With HSE06, we obtain for O_i near the SiO2/4H-SiC(11-20) interface (0.0 Å into the amorphous SiO2 from interface 1, bonded to 3 Si at charge +2, bonded to 2 Si at charge -2) (remark: one site in one model; one charge is only metastable; the defect moves or rebonds away from this site; this method missed its lab check) a thermodynamic transition level ε(0/-1) relative to the 4H-SiC valence band maximum of 3.53 eV, a 0/-1 charge-transition level with respect to the 4H-SiC CBM, positive below it of -0.40 eV, a (0/-1) charge transition level above the VBM of amorphous SiO2 of 5.94 eV and an EC − Et (0/-1, a-SiO2) of 1.53 eV.